Calculated properties

compound & case & functional & remark & ⁷¹Ga C_Q [MHz] & asymmetry ηQ of the quadrupole coupling tensor \\
\hline
low-density non-crystalline InGaZnO4 (mass density 5.24 g/cm³) & Ga atom (bonded to 4 O; 3.50 Å from the defect) at an O vacancy holding one H (charge -1; as H on metal; the missing O was bonded to 2 Ga and 1 Zn; nearest metals Ga at 1.8 Å, Ga at 1.9 Å, Zn at 2.4 Å, Zn at 3.1 Å and Zn at 3.3 Å) & r2SCAN & such values missed their lab check; a learned potential made the glass; metals trap two of the electrons, and in HSE06 such forms are almost never as stable as charge +1 & -8.7 & 0.74 \\